Calculated properties

## AcZn₃N₃ in R3̄, No. 148
HSE results
computed Eg: 1.91 eV

## Cs4BrF2 in R-3m
r2SCAN+rVV10 results
mean atomic volume: 40.0 Å^3/atom

## CsPt₂Al₂ in I4/mmm, No. 139
r2SCAN+rVV10 results
formation energy per atom: -0.55 eV/atom

## LiLuSn2 in Cmcm
r²SCAN results
formation energy per atom: -0.34 eV/atom

## K₃Au₄Zn₅ in R3m, No. 160
r2SCAN+rVV10 results
computed Eg: 0.00 eV

## Cs₂O₂ (cesium peroxide) in Immm, No. 71
HSE results
total (electronic + ionic) dielectric constant: 7.6

## LiCa₂RhH₆ in Fm3̄m, No. 225
r²SCAN results
crystal density: 3.29 g/cc
atomisation energy per atom: 3.09 eV/atom
D(EF): 0.216 per eV per atom

## NaSc₄P₄ in P4/nmm, No. 129
a learned potential, quasi-harmonic to first order, on a structure that the potential relaxed and DFT didn't results
coefficient of linear thermal expansion parallel to c at 300 K (machine learning force field): 16.6 ppm/K